Calculated properties

formula & symmetry & system & method & result \\
\hline
Mg3(AsO4)2 & Cmce & - & r2SCAN+U & bulk modulus 127 GPa \\
TbPt2CuGa2 & Cmmm & (110) surface & r2SCAN & surface energy 1.29 J/m2 \\